Computed values

r²SCAN+rVV10 predicts that PtGeSe in P213 has an E$_{f}$ of -0.6 eV atom⁻¹. Boltzmann equation in r²SCAN predicts that Li2Tm3PS4 in R-3m has a mean fractional phonon linewidth ⟨Γ/ω⟩ at room temperature from r²SCAN of 8.3 %.